DFT results

[r²SCAN+rVV10] rhombohedral CdSbSe (space group R-3m): heat of formation = -0.37 eV/atom